compound & case & theory & remark & result \\
\hline
initially clean rutile GeO$_2$(110) with 5.6 O atoms per nm² each replaced by 2 Br atoms & reaction O(surface) + 2 HBr(g) → 2 Br(surface) + H2O(g), 1.07 nm² supercell & HSE06//r2SCAN+rVV10 & not checked against measurements; a rebuilt layer, which a real surface needn't reach; sensitive to the slab's thickness & mean energy change of the reaction on going from zero to this coverage -0.93 eV; mean differential reaction energy over the coverage step from 3.7 per nm² to this coverage -2.00 eV \\
reconstructed hydroxylated tetragonal SrTiO$_3$(001), SrO-terminated, with OH bridging two Sr and lattice OH, after replacing 1.7 OH per nm² by F & reaction OH(surface) + 1/2 F2(g) → F(surface) + 1/2 O2(g) + 1/2 H2(g), 1.21 nm² supercell & r2SCAN+rVV10 & not checked against measurements & mean energy change of the reaction on going from zero to this coverage -1.13 eV \\
initially bare Rh(100), after adsorbing 27.9 F per nm² & reaction 1/2 F2(g) → F(surface), 1.15 nm² cell & rev-vdW-DF2//r2SCAN+rVV10 & r2SCAN+rVV10 missed its lab check; a rebuilt layer, which a real surface needn't reach; its electronic state is in doubt; r2SCAN+rVV10's magnetism here may be an artefact & mean energy change of the reaction on going from zero to this coverage -2.14 eV; mean differential reaction energy over the coverage step from 20.9 per nm² to this coverage -1.78 eV \\
HBr-adsorbed rutile SnO$_2$(110) (surface density 7.0 HBr nm⁻², no preadsorbed species) & reaction HBr(g) → HBr(surface, split or whole), 1.29 nm² supercell & HSE06//r2SCAN+rVV10 & not checked against measurements; a rebuilt layer, which a real surface needn't reach; sensitive to the slab's thickness & mean energy change of the reaction on going from zero to this coverage -1.29 eV; mean differential reaction energy over the coverage step from 4.7 per nm² to this coverage -0.32 eV \\
bare 2×1-reconstructed diamond(100), dimers symmetric, following chlorine adsorption to 11.9 × 10¹⁴ cm⁻² & reaction Cl(g) → Cl(surface), 1.01 nm² supercell & rev-vdW-DF2//r2SCAN+rVV10 & r2SCAN+rVV10 missed its lab check on metals; r2SCAN+rVV10's magnetism here may be an artefact & mean energy change of the reaction on going from zero to this coverage -2.70 eV \\
Cl-covered Pd(111) at a coverage of 1.3 Cl atoms/nm², starting from the clean surface & reaction Cl(g) → Cl(surface), 0.79 nm² supercell & rev-vdW-DF2//r2SCAN+rVV10 & r2SCAN+rVV10 missed its lab check; its electronic state is in doubt; r2SCAN+rVV10's magnetism here may be an artefact & mean energy change of the reaction on going from zero to this coverage -3.26 eV \\
I adsorbed on clean Si(100)-p(2×2) with tilted dimers, 1.7 atoms/nm² & reaction 1/2 I2(g) → I(surface), 1.18 nm² supercell & r2SCAN+rVV10 & this method missed its lab check on metals & mean energy change of the reaction on going from zero to this coverage -2.03 eV \\
reconstructed C54 TiSi$_2$(001) slab with 15.3 N per nm² adsorbed & reaction NH3(g) → N(surface) + 3/2 H2(g), 1.57 nm² supercell & r2SCAN+rVV10 & not checked against measurements; a rebuilt layer, which a real surface needn't reach & mean energy change of the reaction on going from zero to this coverage -0.73 eV \\
Ge(111):Cl (1 ML Cl on the top Ge atoms) after adsorption of 14.4 O per nm² & reaction O(g) → O(surface), 1.25 nm² supercell & r2SCAN+rVV10 & this method missed its lab check on metals; a rebuilt layer, which a real surface needn't reach & mean energy change of the reaction on going from zero to this coverage -5.26 eV \\
Br-covered Ru(10$\bar{1}$0) at a coverage of 6.5 Br atoms/nm², starting from the clean surface & reaction Br(g) → Br(surface), 0.92 nm² supercell & r2SCAN+rVV10 & this method missed its lab check; r2SCAN+rVV10's magnetism here may be an artefact & mean energy change of the reaction on going from zero to this coverage -3.72 eV \\
initially bare β-Si$_3$N$_4$(10$\bar{1}$0) surface at an adsorbed H coverage of 4.5 nm⁻² & reaction 1/2 H2(g) → H(surface), 1.32 nm² supercell & RPBE//r2SCAN+rVV10 & not checked against measurements; a rebuilt layer, which a real surface needn't reach & mean energy change of the reaction on going from zero to this coverage -1.50 eV; mean differential reaction energy over the coverage step from 3.0 per nm² to this coverage -1.55 eV \\
initially clean cubic TaN(100) with 10.4 nm⁻² of N replaced, each by 2 O & reaction N(surface) + O2(g) → 2 O(surface) + 1/2 N2(g), 0.77 nm² supercell & r2SCAN+rVV10 & not checked against measurements; a rebuilt layer, which a real surface needn't reach; r2SCAN+rVV10's magnetism here may be an artefact; the slab may be too thin; the starting surface has a lower form & mean energy change of the reaction on going from zero to this coverage -6.72 eV \\
initially bare hexagonal La$_2$O$_3$(0001) surface with 2 Cl in place of each of 0.8 O per nm² & reaction O(surface) + 2 HCl(g) → 2 Cl(surface) + H2O(g), 1.20 nm² supercell & rev-vdW-DF2//r2SCAN+rVV10 & not checked against measurements & mean energy change of the reaction on going from zero to this coverage -2.32 eV \\
initially bare ZrN(100), after adsorbing 1.2 Cl per nm² & reaction HCl(g) → Cl(surface) + 1/2 H2(g), 0.84 nm² cell & RPBE//r2SCAN+rVV10 & not checked against measurements & mean energy change of the reaction on going from zero to this coverage -2.03 eV \\
initially bare Mo(100), after adsorbing 5.1 Br per nm² & reaction HBr(g) → Br(surface) + 1/2 H2(g), 0.79 nm² cell & RPBE//r2SCAN+rVV10 & r2SCAN+rVV10 missed its lab check; r2SCAN+rVV10's magnetism here may be an artefact & mean energy change of the reaction on going from zero to this coverage -2.04 eV \\
initially bare Au(100), after adsorbing 17.8 F per nm² & reaction 1/2 F2(g) → F(surface), 1.34 nm² cell & rev-vdW-DF2//r2SCAN+rVV10 & r2SCAN+rVV10 missed its lab check; a rebuilt layer, which a real surface needn't reach & mean energy change of the reaction on going from zero to this coverage -1.63 eV; mean differential reaction energy over the coverage step from 11.9 per nm² to this coverage -1.50 eV \\
N/NiSi(010) (coverage 10.6 atoms nm⁻², clean starting surface, Pnma cell with b shortest) & reaction 1/2 N2(g) → N(surface), 1.13 nm² supercell & rev-vdW-DF2//r2SCAN+rVV10 & not checked against measurements; a rebuilt layer, which a real surface needn't reach; the starting surface has a lower form & mean energy change of the reaction on going from zero to this coverage -0.78 eV; mean differential reaction energy over the coverage step from 7.1 per nm² to this coverage -0.29 eV \\
F-adsorbed GaN(10$\bar{1}$0) (θ = 12.2 F/nm², initially adsorbate-free surface) & reaction 1/2 F2(g) → F(surface), 0.99 nm² supercell & RPBE//r2SCAN+rVV10 & not checked against measurements; a rebuilt layer, which a real surface needn't reach; this coverage is unstable against its neighbours, or a lower structure was missed & mean differential reaction energy over the coverage step from 8.1 per nm² to this coverage -2.49 eV \\
restructured bare (001) surface of monoclinic ZrO$_2$ following exchange of 11.2 oxygen atoms per nm² for 2 F apiece & reaction O(surface) + 2 HF(g) → 2 F(surface) + H2O(g), 1.07 nm² supercell & r2SCAN+rVV10 & not checked against measurements; a rebuilt layer, which a real surface needn't reach & mean energy change of the reaction on going from zero to this coverage -2.02 eV; mean differential reaction energy over the coverage step from 8.4 per nm² to this coverage -1.68 eV \\
4H-SiC(000$\bar{1}$) surface with every top-layer C capped by one H, after 1.0 H per nm² are exchanged for Cl & reaction H(surface) + HCl(g) → Cl(surface) + H2(g), 0.98 nm² supercell & RPBE//r2SCAN+rVV10 & r2SCAN+rVV10 missed its lab check on metals; on the hexagonally stacked one of this polytype's two terraces & mean energy change of the reaction on going from zero to this coverage 0.95 eV \\
N-covered Ir(100) at a coverage of 0.9 N atoms/nm², starting from the clean surface & reaction NH3(g) → N(surface) + 3/2 H2(g), 1.18 nm² supercell & rev-vdW-DF2//r2SCAN+rVV10 & r2SCAN+rVV10 missed its lab check & mean energy change of the reaction on going from zero to this coverage 0.64 eV \\
Br-adsorbed InP(110) (θ = 16.3 Br/nm², initially adsorbate-free surface) & reaction Br(g) → Br(surface), 1.47 nm² supercell & r2SCAN+rVV10 & this method missed its lab check on metals; a lower structure may exist; a rebuilt layer, which a real surface needn't reach & mean energy change of the reaction on going from zero to this coverage -2.47 eV \\
initially clean α-MoO$_3$(010) slab in which 3.1 oxygen atoms per nm² have each been exchanged for 2 Cl & reaction O(surface) + 2 HCl(g) → 2 Cl(surface) + H2O(g), 1.29 nm² supercell & r2SCAN+rVV10 & not checked against measurements; a rebuilt layer, which a real surface needn't reach; the slab may be too thin & mean energy change of the reaction on going from zero to this coverage -0.02 eV; mean differential reaction energy over the coverage step from 1.5 per nm² to this coverage -0.32 eV \\
initially clean monoclinic WO$_3$(001) with 5.5 O atoms per nm² replaced by S & reaction O(surface) + H2S(g) → S(surface) + H2O(g), 1.08 nm² supercell & r2SCAN+rVV10 & not checked against measurements & mean energy change of the reaction on going from zero to this coverage 0.28 eV; mean differential reaction energy over the coverage step from 3.7 per nm² to this coverage 0.61 eV \\